Calculated properties

Crystal	Symmetry	System	Theory	Remark	Result
LuNiGa4	Cmcm	r2SCAN structure, axes a < c < b	r2SCAN + Boltzmann transport with a constant mean free path	this method missed its lab check; so anisotropic that a polycrystal's value can lie far from the mean	ordinary RH at 295 K (H ∥ a, low-field limit, negative if electron-like) 1.39 ×10⁻¹⁰ m³/C; ordinary low-field Hall coefficient RH for B ∥ b at 295 K (negative for electrons) 3.18 ×10⁻¹⁰ m³/C; low-field ordinary Hall coeff. (295 K, B ∥ c, n-type negative) 2.51 ×10⁻¹⁰ m³/C; ordinary ⟨RH⟩ (295 K, B → 0, orientation average) 2.36 ×10⁻¹⁰ m³/C
B2 PdAl	Pm-3m	r2SCAN-optimized geometry	PBEsol + Boltzmann transport with a constant mean free path	the same calculation in r2SCAN missed its lab check	ordinary Hall coefficient R0 in the weak-field limit at 295 K (negative for electron-like carriers) 0.645 ×10⁻¹⁰ m³/C
tetragonal Nb5Ge3	-	r2SCAN-optimized geometry	PBEsol + Boltzmann transport with a constant relaxation time	the same calculation in r2SCAN missed its lab check on Hall coefficients for a constant mean free path	ordinary RH at 295 K (H ∥ a, low-field limit, negative if electron-like) -11.1 ×10⁻¹⁰ m³/C; low-field ordinary Hall coeff. (295 K, B ∥ c, n-type negative) -5.99 ×10⁻¹⁰ m³/C; ordinary ⟨RH⟩ (295 K, B → 0, orientation average) -9.37 ×10⁻¹⁰ m³/C
LaIrSi3	I4mm	r2SCAN-optimized geometry	HSE06 + Boltzmann transport with a constant mean free path	the same calculation in r2SCAN missed its lab check	ordinary RH at 295 K (H ∥ a, low-field limit, negative if electron-like) 0.477 ×10⁻¹⁰ m³/C; low-field ordinary Hall coeff. (295 K, B ∥ c, n-type negative) 3.07 ×10⁻¹⁰ m³/C; ordinary ⟨RH⟩ (295 K, B → 0, orientation average) 1.34 ×10⁻¹⁰ m³/C
PtSn4	Ccce	r2SCAN-optimized geometry with lattice parameters c < a < b	r2SCAN + Boltzmann transport with a constant relaxation time	this method missed its lab check on Hall coefficients for a constant mean free path; a component's sign depends on the scattering that is assumed	ordinary RH at 295 K (H ∥ a, low-field limit, negative if electron-like) 2.86 ×10⁻¹⁰ m³/C; ordinary low-field Hall coefficient RH for B ∥ b at 295 K (negative for electrons) 10.4 ×10⁻¹⁰ m³/C; low-field ordinary Hall coeff. (295 K, B ∥ c, n-type negative) 9.71 ×10⁻¹⁰ m³/C; ordinary ⟨RH⟩ (295 K, B → 0, orientation average) 7.64 ×10⁻¹⁰ m³/C
Rh7B3	P6_3mc	r2SCAN-optimized geometry	PBEsol + Boltzmann transport with a constant mean free path	the same calculation in r2SCAN missed its lab check	ordinary RH at 295 K (H ∥ a, low-field limit, negative if electron-like) -0.376 ×10⁻¹⁰ m³/C; low-field ordinary Hall coeff. (295 K, B ∥ c, n-type negative) 2.76 ×10⁻¹⁰ m³/C; ordinary ⟨RH⟩ (295 K, B → 0, orientation average) 0.669 ×10⁻¹⁰ m³/C
Sc2Ir5SiB2	P4/mbm	r2SCAN-optimized geometry	LAK + Boltzmann transport with a constant relaxation time	the same calculation in r2SCAN missed its lab check on Hall coefficients for a constant mean free path; so anisotropic that a polycrystal's value can lie far from the mean	ordinary RH at 295 K (H ∥ a, low-field limit, negative if electron-like) -2.27 ×10⁻¹⁰ m³/C; low-field ordinary Hall coeff. (295 K, B ∥ c, n-type negative) -26.4 ×10⁻¹⁰ m³/C; ordinary ⟨RH⟩ (295 K, B → 0, orientation average) -10.3 ×10⁻¹⁰ m³/C
Sc3RhC4	Immm	structure optimized with r2SCAN, axes chosen so that c > b > a	PBEsol + Boltzmann transport with a constant mean free path	the same calculation in r2SCAN missed its lab check; the lattice has imaginary phonons at 295 K in one or more functionals; a component's sign depends on the scattering that is assumed; so anisotropic that a polycrystal's value can lie far from the mean	ordinary RH at 295 K (H ∥ a, low-field limit, negative if electron-like) -3.04 ×10⁻¹⁰ m³/C; ordinary low-field Hall coefficient RH for B ∥ b at 295 K (negative for electrons) 1.94 ×10⁻¹⁰ m³/C; low-field ordinary Hall coeff. (295 K, B ∥ c, n-type negative) 2.40 ×10⁻¹⁰ m³/C; ordinary ⟨RH⟩ (295 K, B → 0, orientation average) 0.431 ×10⁻¹⁰ m³/C
LaMg2Pd	Cmcm	r2SCAN-optimized geometry with lattice parameters a < c < b	HSE06 + Boltzmann transport with a constant relaxation time	the same calculation in r2SCAN missed its lab check on Hall coefficients for a constant mean free path; the mean Hall coefficient's sign depends on the scattering that is assumed; so anisotropic that a polycrystal's value can lie far from the mean	ordinary RH at 295 K (H ∥ a, low-field limit, negative if electron-like) 4.22 ×10⁻¹⁰ m³/C; ordinary low-field Hall coefficient RH for B ∥ b at 295 K (negative for electrons) -4.62 ×10⁻¹⁰ m³/C; low-field ordinary Hall coeff. (295 K, B ∥ c, n-type negative) -9.81 ×10⁻¹⁰ m³/C; ordinary ⟨RH⟩ (295 K, B → 0, orientation average) -3.41 ×10⁻¹⁰ m³/C
Pt3Sb2	Ibam	r2SCAN-optimized geometry with lattice parameters c < a < b	r2SCAN + SOC + Boltzmann transport with a constant mean free path	the same calculation in r2SCAN missed its lab check; the mean Hall coefficient's sign depends on the scattering that is assumed	ordinary RH at 295 K (H ∥ a, low-field limit, negative if electron-like) -0.366 ×10⁻¹⁰ m³/C; ordinary low-field Hall coefficient RH for B ∥ b at 295 K (negative for electrons) -0.106 ×10⁻¹⁰ m³/C; low-field ordinary Hall coeff. (295 K, B ∥ c, n-type negative) -3.44 ×10⁻¹⁰ m³/C; ordinary ⟨RH⟩ (295 K, B → 0, orientation average) -1.30 ×10⁻¹⁰ m³/C
Zr2Cd	I4/mmm	r2SCAN-optimized geometry	LAK + Boltzmann transport with a constant mean free path	the same calculation in r2SCAN missed its lab check; a component's sign depends on the scattering that is assumed	ordinary RH at 295 K (H ∥ a, low-field limit, negative if electron-like) 5.89 ×10⁻¹⁰ m³/C; low-field ordinary Hall coeff. (295 K, B ∥ c, n-type negative) -2.06 ×10⁻¹⁰ m³/C; ordinary ⟨RH⟩ (295 K, B → 0, orientation average) 3.24 ×10⁻¹⁰ m³/C
NaPd3Si2	Imm2	r2SCAN-optimized geometry with lattice parameters c < a < b	LAK + Boltzmann transport with a constant relaxation time	the same calculation in r2SCAN missed its lab check on Hall coefficients for a constant mean free path	ordinary RH at 295 K (H ∥ a, low-field limit, negative if electron-like) 2.56 ×10⁻¹⁰ m³/C; ordinary low-field Hall coefficient RH for B ∥ b at 295 K (negative for electrons) -12.2 ×10⁻¹⁰ m³/C; low-field ordinary Hall coeff. (295 K, B ∥ c, n-type negative) -7.30 ×10⁻¹⁰ m³/C; ordinary ⟨RH⟩ (295 K, B → 0, orientation average) -5.66 ×10⁻¹⁰ m³/C
Pt3Ga7	Im-3m	r2SCAN-optimized geometry	HSE06 + Boltzmann transport with a constant relaxation time	the same calculation in r2SCAN missed its lab check on Hall coefficients for a constant mean free path; the mean Hall coefficient's sign depends on the scattering that is assumed	ordinary Hall coefficient R0 in the weak-field limit at 295 K (negative for electron-like carriers) -0.261 ×10⁻¹⁰ m³/C
Ni3Sn	Pmmn	r2SCAN-optimized geometry with lattice parameters a < c < b	PBEsol + Boltzmann transport with a constant mean free path	the same calculation in r2SCAN missed its lab check; the mean Hall coefficient's sign depends on the scattering that is assumed	ordinary RH at 295 K (H ∥ a, low-field limit, negative if electron-like) -0.167 ×10⁻¹⁰ m³/C; ordinary low-field Hall coefficient RH for B ∥ b at 295 K (negative for electrons) -1.78 ×10⁻¹⁰ m³/C; low-field ordinary Hall coeff. (295 K, B ∥ c, n-type negative) 0.545 ×10⁻¹⁰ m³/C; ordinary ⟨RH⟩ (295 K, B → 0, orientation average) -0.469 ×10⁻¹⁰ m³/C
LaNiSi	I4_1md	r2SCAN-optimized geometry	LAK + Boltzmann transport with a constant relaxation time	the same calculation in r2SCAN missed its lab check on Hall coefficients for a constant mean free path; a component's sign depends on the scattering that is assumed	ordinary RH at 295 K (H ∥ a, low-field limit, negative if electron-like) 4.97 ×10⁻¹⁰ m³/C; low-field ordinary Hall coeff. (295 K, B ∥ c, n-type negative) 0.324 ×10⁻¹⁰ m³/C; ordinary ⟨RH⟩ (295 K, B → 0, orientation average) 3.42 ×10⁻¹⁰ m³/C
BaRu3Sn6	Cmcm	r2SCAN-optimized geometry with lattice parameters c < a < b	LAK + Boltzmann transport with a constant mean free path	the same calculation in r2SCAN missed its lab check; so anisotropic that a polycrystal's value can lie far from the mean	ordinary RH at 295 K (H ∥ a, low-field limit, negative if electron-like) -4.51 ×10⁻¹⁰ m³/C; ordinary low-field Hall coefficient RH for B ∥ b at 295 K (negative for electrons) 6.83 ×10⁻¹⁰ m³/C; low-field ordinary Hall coeff. (295 K, B ∥ c, n-type negative) 17.9 ×10⁻¹⁰ m³/C; ordinary ⟨RH⟩ (295 K, B → 0, orientation average) 6.74 ×10⁻¹⁰ m³/C
CsHg2	Imma	structure optimized with r2SCAN, axes chosen so that c > b > a	r2SCAN + SOC + Boltzmann transport with a constant mean free path	the same calculation in r2SCAN missed its lab check; a component's sign depends on the scattering that is assumed	ordinary RH at 295 K (H ∥ a, low-field limit, negative if electron-like) -3.68 ×10⁻¹⁰ m³/C; ordinary low-field Hall coefficient RH for B ∥ b at 295 K (negative for electrons) -3.67 ×10⁻¹⁰ m³/C; low-field ordinary Hall coeff. (295 K, B ∥ c, n-type negative) 3.05 ×10⁻¹⁰ m³/C; ordinary ⟨RH⟩ (295 K, B → 0, orientation average) -1.43 ×10⁻¹⁰ m³/C
HfPtAl	P-62m	r2SCAN-optimized geometry	r2SCAN + SOC + Boltzmann transport with a constant mean free path	the same calculation in r2SCAN missed its lab check; so anisotropic that a polycrystal's value can lie far from the mean	ordinary RH at 295 K (H ∥ a, low-field limit, negative if electron-like) 3.88 ×10⁻¹⁰ m³/C; low-field ordinary Hall coeff. (295 K, B ∥ c, n-type negative) 7.05 ×10⁻¹⁰ m³/C; ordinary ⟨RH⟩ (295 K, B → 0, orientation average) 4.94 ×10⁻¹⁰ m³/C
Zr2Al3	Fdd2	r2SCAN-optimized geometry with lattice parameters c < a < b	r2SCAN + Boltzmann transport with a constant relaxation time	this method missed its lab check on Hall coefficients for a constant mean free path; so anisotropic that a polycrystal's value can lie far from the mean	ordinary RH at 295 K (H ∥ a, low-field limit, negative if electron-like) 3.77 ×10⁻¹⁰ m³/C; ordinary low-field Hall coefficient RH for B ∥ b at 295 K (negative for electrons) 3.10 ×10⁻¹⁰ m³/C; low-field ordinary Hall coeff. (295 K, B ∥ c, n-type negative) 5.18 ×10⁻¹⁰ m³/C; ordinary ⟨RH⟩ (295 K, B → 0, orientation average) 4.02 ×10⁻¹⁰ m³/C
HfCu2P2	P-3m1	r2SCAN structure	LAK + Boltzmann transport with a constant mean free path	the same calculation in r2SCAN missed its lab check; the mean Hall coefficient's sign depends on the scattering that is assumed	ordinary RH at 295 K (H ∥ a, low-field limit, negative if electron-like) -10.5 ×10⁻¹⁰ m³/C; low-field ordinary Hall coeff. (295 K, B ∥ c, n-type negative) 11.4 ×10⁻¹⁰ m³/C; ordinary ⟨RH⟩ (295 K, B → 0, orientation average) -3.16 ×10⁻¹⁰ m³/C
hexagonal trinickel nitride	-	r2SCAN-optimized geometry	PBEsol + Boltzmann transport with a constant relaxation time	the same calculation in r2SCAN missed its lab check on Hall coefficients for a constant mean free path; so anisotropic that a polycrystal's value can lie far from the mean	ordinary RH at 295 K (H ∥ a, low-field limit, negative if electron-like) 0.359 ×10⁻¹⁰ m³/C; low-field ordinary Hall coeff. (295 K, B ∥ c, n-type negative) 5.20 ×10⁻¹⁰ m³/C; ordinary ⟨RH⟩ (295 K, B → 0, orientation average) 1.97 ×10⁻¹⁰ m³/C
AgO	P42/mmc	r2SCAN structure	r2SCAN + SOC + Boltzmann transport with a constant mean free path	the same calculation in r2SCAN missed its lab check	ordinary RH at 295 K (H ∥ a, low-field limit, negative if electron-like) -2.07 ×10⁻¹⁰ m³/C; low-field ordinary Hall coeff. (295 K, B ∥ c, n-type negative) 1.32 ×10⁻¹⁰ m³/C; ordinary ⟨RH⟩ (295 K, B → 0, orientation average) -0.942 ×10⁻¹⁰ m³/C
LuPb3	Pm-3m	-	RPBE + Boltzmann transport with electron-phonon scattering	the same calculation in r2SCAN missed its lab check on Hall coefficients for a constant mean free path	ordinary Hall coefficient R0 in the weak-field limit at 295 K (negative for electron-like carriers) 1.22 ×10⁻¹⁰ m³/C; 295 K carrier Hall mobility (phonon scattering only) 3.2 cm²/Vs
LuPt2B	P6_222	r2SCAN-optimized geometry	HSE06 + Boltzmann transport with a constant relaxation time	the same calculation in r2SCAN missed its lab check on Hall coefficients for a constant mean free path; the mean Hall coefficient's sign depends on the scattering that is assumed	ordinary RH at 295 K (H ∥ a, low-field limit, negative if electron-like) -9.08 ×10⁻¹⁰ m³/C; low-field ordinary Hall coeff. (295 K, B ∥ c, n-type negative) 10.9 ×10⁻¹⁰ m³/C; ordinary ⟨RH⟩ (295 K, B → 0, orientation average) -2.41 ×10⁻¹⁰ m³/C